Computed values

pristine NiSi(010) in the Pnma setting with b as the smallest lattice parameter, Cl atom (bonded to In, and to Ni of the surface) of intact adsorbed InCl3, coverage 0.89 per nm²
functional: r2SCAN ΔSCF on r2SCAN+rVV10 geometries
remark: its lab check passed, but had no case like this; the thin slab distorts; the surface is metastable, as it has a lower form; partly dissociated, with a bond stretched by over 18%; at best metastable, as a reacted form is lower
binding energy of the Cl 2p3/2 photoemission line (zero at the Fermi level, calibrated using one measured line): 198.26 eV

gallium nitride (GaN) (P63mc), substitutional Ca on the Ga site at a mixed-type threading dislocation with b = a + c, Burgers vector 1/3⟨11-23⟩, line along [0001], glide plane (1-100), lowest core structure found, one defect per 10.4 Å of line
functional: dielectric-dependent r2SCAN hybrid on r2SCAN geometries
remark: the same calculation in r2SCAN missed its lab check in Si; may not be converged with the cell's size
Eb to the dislocation (q = -1, Eb > 0 attractive): 2.70 eV